Relaxed structures from a DFT study of the reaction C4H12NOSi* + H* → C4H13NOSi at a full inhibitor layer of bis(dimethylamino)dimethylsilane (bound by SiMe2(NMe2)2 + H* → SiC4H12N* + C2H7N; 2.0 per nm²) on amorphous MoO3 with 4.1 OH per nm² (a model of molybdenum's native oxide)

They can include metastable forms and reference structures, such as a clean host or a free molecule. Learned potentials proposed many of the starting structures, and made any amorphous part.

A slab (C8H26Mo24N2O74Si2), relaxed in r2SCAN+rVV10 with the first 43 atoms held:
136
Lattice="13 0 0 -6.5 11.2583 0 0 0 32.5" pbc="T T F"
O -2.151 4.494 6
O -0.95 9.185 7.229
O 8.567 1.091 7.396
Mo -2.117 4.834 7.626
O -1.539 6.527 7.747
O 6.435 5.624 7.984
O 9.152 5.327 8.115
O -0.499 4.087 8.322
O 10.257 3.019 8.43
O 5.813 8.746 8.506
O 2.169 2.164 8.592
O 3.189 4.625 8.637
Mo -1.074 8.255 8.609
O 0.763 7.199 8.722
Mo 8.963 1.84 8.828
O 2.924 8.847 8.979
O 7.749 3.328 9.081
Mo 7.602 5.463 9.164
O -2.623 8.65 9.317
O 4.824 2.537 9.488
Mo 2.947 3.269 9.6
O 0.022 9.267 9.84
O 9.829 0.616 9.915
O -0.38 1.605 9.937
O 7.693 7.056 9.885
Mo 1.635 8.255 9.87
Mo -0.291 3.282 9.985
O -5.095 9.765 10.029
O 7.378 1.193 10.089
Mo 6.277 8.704 10.109
O -2.503 11.09 10.23
Mo 6.331 2.698 10.397
O 1.331 3.843 10.587
O 6.424 4.612 10.554
O -1.199 6.78 10.633
O 5.244 7.024 10.683
O 5.21 9.742 10.908
Mo -3.538 9.984 10.949
O 9.081 5.018 10.977
O -1.529 3.874 11.064
O 2.178 7.141 11.236
O 3.85 4.557 11.278
O 2.118 9.838 11.312
O 2.975 2.052 11.484
Mo 9.063 0.24 11.624
O 9.116 2.44 11.717
Mo 4.91 5.758 11.892
O -2.728 8.577 11.953
O 5.988 2.441 12.059
Mo 9.665 4.052 12.282
Mo -1.517 7.223 12.259
O 7.087 8.218 12.415
O -4.102 10.892 12.351
O 10.389 0.187 12.642
O 7.57 0.505 12.834
O 0.141 7.708 12.783
O -2.144 5.725 12.934
O 0.814 2.091 13.15
O 6.1 5.065 13.093
O 3.945 6.681 13.081
Mo 2.75 1.688 13.178
Mo 1.972 7.1 13.232
O 4.576 0.715 13.545
O 11.103 3.129 13.546
O 8.566 4.379 13.592
O 3.37 3.072 13.898
O 1.548 5.632 13.947
Mo 6.293 1.114 13.957
Mo 7.03 8.315 14.139
Mo -0.49 2.496 14.38
O -1.915 8.025 14.365
O 2.224 8.265 14.432
O 6.627 2.774 14.658
O -4.481 9.008 14.732
O 5.511 9.201 14.667
O 7.004 6.693 14.819
O 2.192 0.759 14.901
Mo 6.736 4.66 14.9
H -2.264 10.686 14.87
O 3.243 10.814 15.188
O 6.549 0.131 15.29
O 11.943 1.12 15.438
O 0.079 3.681 15.419
O 5.296 4.836 15.729
O -2.486 10.333 15.751
Mo 4.79 10.591 15.812
Mo -2.551 8.277 15.946
O 7.967 4.727 16.22
O -3.494 6.831 16.262
Mo -4.374 11.001 16.414
H 2.273 5.954 16.472
O -6.062 10.558 16.484
H 4.983 2.24 16.683
H 1.456 9.648 16.794
H 2.607 7.629 16.938
O -1.13 8.099 17.012
C 2.335 6.647 17.32
O -3.783 9.263 17.335
H 6.488 1.656 17.411
O 4.468 10.153 17.401
C 5.441 1.883 17.617
O 2.371 0.835 17.666
H 3.695 3.89 17.745
H 0.575 4.688 17.668
H -4.449 8.678 17.778
C 1.088 9.628 17.822
H 4.933 0.951 17.888
Mo 8.509 5.768 17.854
H 0.442 10.5 17.95
H 3.139 6.302 17.98
N 1.074 6.701 18.042
Si 0.128 8.096 18.192
O 7.801 7.28 18.258
C 0.635 5.393 18.503
H 1.943 9.728 18.494
N 5.315 2.893 18.647
O -2.96 5.636 18.56
C 3.987 3.477 18.719
O 7.517 4.594 18.851
H 8.225 1.606 18.95
H 3.239 2.729 18.998
H -0.35 5.451 18.965
H 1.34 4.987 19.239
H 3.962 4.284 19.451
Si 6.625 3.392 19.612
C -0.838 8.147 19.772
H -1.477 9.034 19.783
C 7.817 1.996 19.885
H -1.485 7.275 19.877
H 7.334 1.167 20.408
H 8.659 2.336 20.491
H -0.172 8.194 20.636
H 5.551 5.152 20.978
C 6.035 4.195 21.177
H 5.329 3.558 21.714
H 6.885 4.391 21.834
